Calculated properties

CaCu2Zn3 (P6/mmm, No. 191) | WC | density of states within about 0.4 eV of the Fermi level 0.433 states/eV per atom
Sc3CoIn3Ge2 (P-62m, No. 189), (10-10) surface, 6.1 Å thick film | DFT-PBEsol | density of states within about 0.2 eV of the Fermi level 0.752 states/eV per atom
Sr2CdO3 (P-3m1, No. 164), (10-10) surface, 15.4 Å thick film | DFT-PBEsol (remark: doubtful: the cells may differ in a second way, such as a distortion that only some of them made, so their differences needn't come from the stated change) | ionization energy 3.64 eV
Cu3PS4 (Pmn21), Al substituting for P, 1 in 4 | DFT-PBEsol | calculated widest gap near the Fermi level 1.008 eV | calculated gap between filled and empty levels 0.000 eV
Hf3Ta2S3Se7 (P3m1, No. 156), point defect V_S^× (site 1 of 3), cell size N_atoms = 45 | HSE06+D3(BJ) | density of states within about 0.4 eV of the Fermi level 0.236 states/eV per atom
TiCoAl2 (R-3m, No. 166), (11-20) surface, 5.5 Å thick film | r2SCAN+rVV10 (remark: doubtful: it includes the strain energy of another functional's geometry) | surface energy 1.73 J/m2
Pt2NiGa (P4/mmm, No. 123), point defect Al_Ga, substituted fraction x = 1/8 | DFT-PBEsol | density of states within about 0.4 eV of the Fermi level 0.795 states/eV per atom | spin polarisation near the Fermi level -12.51 % | largest spin moment on one atom 0.323 μB
Ni5Cu3In4 (P2/m), neutral Cu vacancy (next to 4 In and 8 Ni), 24-atom cell, from the pure elements | DFT (LDA) (remark: doubtful: it includes the strain energy of another functional's geometry) | formation energy 1.41 eV
Sn2Si5C6Ge (R3m, No. 160), point defect B_C (site 6 of 6), 5.56% B-doped | DFT-HSE06 | density of states within about 0.4 eV of the Fermi level 0.046 states/eV per atom
Sr2AgGa (P21/m, No. 11) | DFT-PBEsol | density of states within about 0.4 eV of the Fermi level 0.756 states/eV per atom
B2 RuAl, point defect Au_Al, substituted fraction x = 1/16 | TM | density of states within about 0.4 eV of the Fermi level 0.795 states/eV per atom
Ta2WAlC2 (P3m1, No. 156) | TASK | density of states within about 0.4 eV of the Fermi level 0.378 states/eV per atom